DFT results

We ran PBEsol on the cubic Ag1 Li1 Te1 (110) surface (F-43m) (9.2 Å film) and found that its ⟨d_NN⟩ is 2.753 Å, its film thickness measured between the outermost atomic centers is 7.345 Å and its shortest interatomic distance is 2.723 Å.
When the tetragonal Co2 Ga1 Sn1 (110) surface (P4/mmm) (8.6 Å film) is calculated with PBE, the ⟨d_NN⟩ is 2.525 Å, the film thickness measured between the outermost atomic centers is 7.127 Å and the shortest interatomic distance is 2.452 Å.
We ran PBE on the (11-20) surface of ZnSiN2 (R3m) (9.2 Å film) and found that its ⟨d_NN⟩ is 1.771 Å, its film thickness measured between the outermost atomic centers is 8.517 Å and its shortest interatomic distance is 1.644 Å.
We ran PBEsol on the rhombohedral Bi2 Mg1 Ni2 Ti1 (11-20) surface (R3m) (8.6 Å film) and found that its ⟨d_NN⟩ is 2.505 Å, its film thickness measured between the outermost atomic centers is 7.058 Å and its shortest interatomic distance is 2.312 Å.
We ran PBEsol on the cubic Pd (111) surface (Fm-3m) (9.0 Å film) and found that its ⟨d_NN⟩ is 2.733 Å, its film thickness measured between the outermost atomic centers is 6.710 Å and its shortest interatomic distance is 2.728 Å.
When the (11-20) surface of rhombohedral GeSe (R3m) (7.8 Å film) is calculated with PBEsol, the ⟨d_NN⟩ is 2.572 Å, the film thickness measured between the outermost atomic centers is 5.852 Å and the shortest interatomic distance is 2.545 Å.
We ran PBEsol on the (11-20) surface of NbVN2 (P3m1) (9.2 Å film) and found that its ⟨d_NN⟩ is 1.882 Å, its film thickness measured between the outermost atomic centers is 7.832 Å and its shortest interatomic distance is 1.814 Å.
We ran PBEsol on a (100) film of TiSi (about 10 Å thick, with Al for the outermost Si) and found that its ⟨d_NN⟩ is 2.468 Å, its out-of-plane distance between the outermost atoms is 8.315 Å and its distance from a substituent to the closest unsubstituted atom of the slab is 2.446 Å.